According to ωB97M(2) with measured sublimation enthalpies, the reaction MoF5(g) + 5/8 Si2Cl6(g) + 15/8 H2(g) → Mo(s) + 5/4 SiF4(g) + 15/4 HCl(g) (remark: the same calculation in ωB97M-V missed its lab check) has a ΔH$_{rxn}$(298 K) of -4.25 eV.
At the CCSD(T) with measured sublimation enthalpies level, the reaction Ir(CH2CHCHCH2)Cp(g) + 2 HCHO(g) → Ir(s) + 9/2 C2H2(g) + 2 CO(g) + 3 H2(g) shows a ΔH$_{rxn}$(298 K) of 8.08 eV.
According to CCSD(T) with measured sublimation enthalpies, the reaction Ru(dmbd)(CO)3(g) + 4 chd(g) → Ru(s) + 2/3 dmbd(g) + 14/3 C6H6(g) + 1/3 CH3CCH(g) + 3 H2O(g) (chd: 1,3-cyclohexadiene, dmbd: 2,3-dimethylbutadiene) has a ΔH$_{rxn}$(298 K) of -2.00 eV.
At the CCSD(T) with measured sublimation enthalpies and rev-vdW-DF2's formation energy of the solid level, the reaction MoOCl4(g) + 2 Si2Cl6(g) + 5 H2(g) → MoSi2(s) + SiCl4(g) + SiCl3OH(g) + 9 HCl(g) shows a ΔH$_{rxn}$(298 K) of -0.18 eV.
According to CCSD(T) with measured sublimation enthalpies, the reaction Rh(EtCp)(cod)(g) + 81/2 H2O2(g) → Rh(s) + 15 CO2(g) + 51 H2O(g) (cod: 1,5-cyclooctadiene) has a ΔH$_{rxn}$(298 K) of -133.90 eV.